Simulation summary

## GaZnRu2Cr (#123), 1/1 superlattice
DFT-PBEsol results
density of states within about 0.4 eV of the Fermi level: 0.567 states/eV per atom
spin polarisation near the Fermi level: 49.11 %
largest spin moment on one atom: 1.469 μB